OH-terminated α-Al2O3(0001) with a bridging-OH coverage of 15.3 per nm², reaction O-H* + MgCp2 → O-Mg(C5H5)* + CpH (first ligand exchange), cell cross-section 1.37 nm² parallel to the surface
functional: RPBE//r²SCAN+rVV10
remark: r2SCAN+rVV10 missed its lab check on barriers; a higher saddle may lie on the way
barrier height referenced to the adsorbed state: 0.49 eV
ETS relative to separated reactants: 0.92 eV
ΔE‡_rev (referenced to an intermediate): 0.67 eV
maximum uphill energy along the full pathway through desorption, from any state to any later one: 0.92 eV

splitting of SiBr3N(CH3)2* into N(CH3)2* and SiBr3* on the NbSi2(10-12) surface with silicon as the outermost layer
functional: rev-vdW-DF2
remark: this method missed its lab check
transition-state energy relative to the adsorbed reactant: 1.01 eV
transition-state energy referenced to the vapour-phase reactant: 0.23 eV

TaRhP [Pnma, no. 62], crystal structure from r2SCAN, cell edges b, a, c in order of increasing length
functional: hybrid DFT (HSE06)
ballistic conductance per unit area across the (001) plane: 0.449 ×10¹⁵ S/m²
ballistic conductance per unit area across the (100) plane: 0.454 ×10¹⁵ S/m²
ballistic conductance per unit area across the (010) plane: 0.466 ×10¹⁵ S/m²
ballistic conductance per unit area across the (110) plane: 0.453 ×10¹⁵ S/m²
ballistic conductance per unit area across the (101) plane: 0.447 ×10¹⁵ S/m²
ballistic conductance per unit area across the (011) plane: 0.468 ×10¹⁵ S/m²

Cu3Al [Pmmn, no. 59], Cu–Al vacancy pair, cell chosen so that a < b
functional: RPBE
remark: not checked against measurements; its lowest form is 2 × Cu vacancy plus Cu on Al's site
binding energy (2 × Cu vacancy and Cu on Al's site, energy released on pairing): 0.05 eV

aqueous cleavage of the Si-H bond of Si(SiH3)(PH2)(OH)-H (a cluster model of silicon with phosphorus) by OH⁻, explicit solvation by 3 further H2O, 1 mol dm⁻³ etchant, associative mechanism as an alternative to the lowest route found
functional: ωB97M-V/SMD//B3LYP-D4
remark: this method missed its lab check
Gibbs free energy barrier at 25 °C (largest rise from the reactants or any preceding minimum): 59.5 kJ mol⁻¹

cyclo[C(CH2CH3)CH2CH2CH2CHCH]* → cyclo[C(CH2CH3)CH2CH2CHCHCH]* + H* on Ru(0001)
functional: harmonic transition-state theory on RPBE//rev-vdW-DF2
log10(k1/s⁻¹), forward step, T = 200 °C: 9.4
log10(k1/s⁻¹), forward step, T = 300 °C: 10.1
log10(k1/s⁻¹), forward step, T = 400 °C: 10.7
log₁₀(k_−1/s⁻¹), reverse step, per site with θ = 1 for each reacting adsorbate, T = 300 °C: 6.7

an isolated pair of neutral Ga and Kr atoms, lowest electronic state found, spin-unrestricted
functional: scalar-relativistic r²SCAN
net number of unpaired electrons at 2 Å: 1
net number of unpaired electrons at 2.2 Å: 1
net number of unpaired electrons at 2.4 Å: 1
net number of unpaired electrons at 2.6 Å: 1
net number of unpaired electrons at 2.8 Å: 1
net number of unpaired electrons at 3 Å: 1

dissociation of adsorbed COH into adsorbed CO and H on Mo(111)
functional: harmonic transition-state theory on optB88-vdW//rev-vdW-DF2
remark: the same calculation in rev-vdW-DF2 missed its lab check on barriers
log10(k1/s⁻¹), forward step, T = 200 °C: 10.6
log10(k1/s⁻¹), forward step, T = 300 °C: 11.1
log10(k1/s⁻¹), forward step, T = 400 °C: 11.4
log₁₀(k_−1/s⁻¹), reverse step, per site with θ = 1 for each reacting adsorbate, T = 300 °C: 1.0